Calculated properties

r²SCAN run on AuAg₂Sn intermetallic (P4/mmm) finished: lattice constant a = 4.148 Å, lattice constant c = 4.383 Å
HSE06 run on magnesium mercury selenide MgHg₂Se₃ (Imm2), (100) face, 4.3 Å film finished: ionization potential = 6.18 eV
optB86b-vdW run on Fe5Si3 (P63/mcm), Pd substituting for Fe (15-fold site), 1 in 20 finished: density of states within about 0.4 eV of the Fermi level = 0.874 states/eV per atom, spin polarisation near the Fermi level = -41.40 %, net spin moment of the cell = 28.82 μB, largest spin moment on one atom = 1.846 μB
PBEsol run on ruthenium metal (R-3m), (0001) face, 17.1 Å film finished: surface energy = 2.86 J/m²
HSE06 run on Ga3P2As (Cc), (010) surface, 5.8 Å film finished: electron affinity = 4.71 eV
r²SCAN run on palladium platinum nickel telluride PdPtNiTe₆ (P312) finished: density = 8.391 g/cm³, mean distance to the nearest neighbour = 2.627 Å, lattice constant a = 6.925 Å, lattice constant c = 5.365 Å, mean distance from Pd to its 6 nearest neighbours = 2.714 Å, mean distance from Pt to its 6 nearest neighbours = 2.695 Å
r2SCAN+rVV10 run on W₄Te₇S (Pm) finished: density of states within about 0.4 eV of the Fermi level = 0.229 states/eV per atom
r²SCAN run on triiron aluminide (P4/mmm), Mn substituting for Fe (Mn_Fe) (next to 2 Al and 12 Fe), 1 in 24 finished: substitution energy = 0.45 eV
PBEsol run on MnFeNi₂ intermetallic (Pmmm), (110) face, 8.1 Å film (remark: not the ground state) finished: surface energy = 2.47 J/m²
HSE06 run on BaZnGa₂Al intermetallic (I-4m2), neutral Al self-interstitial (Alᵢ), 25-atom cell, from the pure elements (remark: doubtful: it includes the strain energy of another functional's geometry) finished: defect formation energy = 2.41 eV
PBEsol run on TiTaNiAu intermetallic (P4mm) finished: elastic Debye temperature = 335.7 K
HSE06+D3(BJ) run on In2Ga2Se3Te (P3m1), neutral Te vacancy (site 1 of 2), 48-atom cell finished: computed widest gap near the Fermi level = 0.605 eV, computed gap between filled and empty levels = 0.605 eV